Computed values

We ran r2SCAN meta-GGA on the 96 O atoms in amorphous InGaZnO4 of low density (4.75 g/cm³) (defect-free, quenched sample 3) (remark: such values missed their lab check; a learned potential made the glass) and found that its mean absolute ¹⁷O NQCC (C_Q) over all O nuclei is 4.35 MHz, its site-averaged magnitude of the ¹⁷O NMR quadrupolar coupling C_Q (70 sites with 3 metal atoms in the first coordination shell) is 4.93 MHz and its site-averaged magnitude of the ¹⁷O NMR quadrupolar coupling C_Q (26 sites with 4 metal atoms in the first coordination shell) is 2.81 MHz. When the 98 O atoms in amorphous oxide with a metal composition of In:Ga:Zn = 2:2:1 (quenched structure 1, no defects) is calculated with r2SCAN meta-GGA (remark: such values missed their lab check; a learned potential made the glass), the mean absolute ¹⁷O NQCC (C_Q) over all O nuclei is 4.09 MHz, the site-averaged magnitude of the ¹⁷O NMR quadrupolar coupling C_Q (60 sites with 3 metal atoms in the first coordination shell) is 5.00 MHz and the site-averaged magnitude of the ¹⁷O NMR quadrupolar coupling C_Q (38 sites with 4 metal atoms in the first coordination shell) is 2.66 MHz.